P6_3/mmc PtSb (10-10)/P6_422 TaSi2 (0001) was studied in r2SCAN+rVV10, where its work of separation W_sep equals 2.03 J/m², its shortest nearest-neighbor distance across the interface equals 2.30 Å and its ΔΦ (PtSb relative to TaSi2) equals 0.41 eV.
1L-ZrSe2/1L-HfSeS was studied in r2SCAN+rVV10 with HSE06 band edges, where its electron barrier from HfSeS into ZrSe2 equals -0.179 eV.